DFT results

clean Si0.5Ge0.5(001)-(2×1) surface of a layer commensurate with the silicon lattice (−2.0% in-plane strain), reaction PH3(g) → PH2* + H* (dissociative adsorption) at the two atoms of one dimer (bare Si and bare Si), 2.36 nm² supercell | transition-state theory on RPBE//r²SCAN+rVV10 (remark: r2SCAN+rVV10 missed its lab check on barriers; one random arrangement of the alloy) | decadic logarithm of the rate per available site in 1/s, from the gas phase over the barrier, at 1 Torr and 400 °C 1.1 | decadic logarithm of the rate per available site in 1/s, from the gas phase over the barrier, at 1 Torr and 600 °C 1.4 | decadic logarithm of the rate per available site in 1/s, from the gas phase over the barrier, at 1 Torr and 800 °C 1.7 | decadic logarithm of the rate per available site in 1/s, from the gas phase over the barrier, at 1 Torr and 1000 °C 1.8 | log10 of the rate constant in s⁻¹ from the adsorbed state at 400 °C 6.9 | log10 of the rate constant in s⁻¹ from the adsorbed state at 600 °C 8.2
Si(110), with one H on each top Si atom, etch step (*Si)(*SiH)2SiH + HCl(g) → (*SiH)2SiHCl + *SiH (HCl breaking the Si-Si back bond), 1.25 nm² cell | transition-state theory on HSE06-D3(BJ)//r²SCAN+rVV10 (remark: r2SCAN+rVV10 missed its lab check on barriers) | log base 10 of the number of barrier crossings per second per open site from the gas at 25 °C and 1 Torr -31.9 | log base 10 of the number of barrier crossings per second per open site from the gas at 250 °C and 1 Torr -16.9 | log base 10 of the number of barrier crossings per second per open site from the gas at 600 °C and 1 Torr -8.7 | log10 of the rate constant in s⁻¹ for reaction from the adsorbed state at 25 °C -25.7 | log10 of the rate constant in s⁻¹ for reaction from the adsorbed state at 250 °C -9.8
α-quartz SiO2(0001) with 9.7 OH per nm², all in geminal Si(OH)2 pairs, etch step (*O)2Si(OH)2 + HF(g) → (*O)2SiF(OH) + H2O(g) (HF replacing OH), 1.44 nm² supercell | transition-state theory on RPBE//r²SCAN+rVV10 (remark: r2SCAN+rVV10 missed its lab check on barriers) | log10 of the rate in s⁻¹ at which a free site reacts over the barrier with the gas at 1 Torr, 25 °C -13.3 | log10 of the rate in s⁻¹ at which a free site reacts over the barrier with the gas at 1 Torr, 250 °C -6.7 | log10 of the rate in s⁻¹ at which a free site reacts over the barrier with the gas at 1 Torr, 600 °C -3.1 | log10 of the rate constant (s⁻¹) from the adsorbed state at 25 °C -7.4 | log10 of the rate constant (s⁻¹) from the adsorbed state at 250 °C 1.0